Compound  System  Functional  Remark  Bader charge on Hf in the ground state [e]  Final-state partial charge on Hf from Bader analysis, including the charge of the core hole [e]
bare monoclinic HfO2(-111)  surface Hf atom (bonded to 6 O, and to Cl of the adsorbate; 1.4 Å below the adsorbate-free surface's top heavy atom; Hf-O 2.10 to 2.19 Å, Hf-adsorbate Cl 2.67 Å) beside the adsorbed product of the step SiCl3* → SiCl2* + Cl* (earlier: Si2Cl6 dissociates at its bond to SiCl3; SiCl3 = trichlorosilyl), coverage 0.76 per nm²  r²SCAN on r²SCAN+rVV10 geometries  the product may have lower forms  2.63  2.74